Computed values

Q: What does HSE give for SbPS4 (space group C2221)?
A: The theoretical electronic band gap is 2.62 eV.

Q: What does r²SCAN give for Er2Au2In (space group P4/mbm)?
A: The interband imaginary permittivity ε″ at 0.5 eV is 56, the interband imaginary permittivity ε″ at 0.75 eV is 52, the interband imaginary permittivity ε″ at 1 eV is 41, the interband imaginary permittivity ε″ at 1.25 eV is 31, the interband imaginary permittivity ε″ at 1.5 eV is 23 and the interband imaginary permittivity ε″ at 2 eV is 14.